DFT results

Crystal  Space group  Functional  Result
Ag(NH₃)Br  P2₁/m, no. 11  r²SCAN+rVV10  C44 4.9 GPa; C55 12.3 GPa; C66 9.1 GPa; C15 2.3 GPa; C25 1.1 GPa; C35 -1.7 GPa
Rb₄U₃Si₄O₁₇  C2/m, no. 12  r²SCAN+U  electron density-of-states effective mass 19 mₑ; effective density of states in the conduction band at 300 K 2e+21 cm⁻³; splitting between the lowest CB and the next like-spin CB 0.00 eV; hole DOS effective mass 17 mₑ; 300 K effective density of valence-band states N_V 1.8e+21 cm⁻³; ΔE to next VB (same spin) 0.33 eV